According to SevenNet-l3i5 (machine-learned potential), CuAlTe2 (space group R-3m) has a formation energy of -0.15 eV per atom. At the PET-OMat-S (machine-learned potential) level, V2CrTa3C6 (space group P-6) shows a formation energy of -0.03 eV per atom.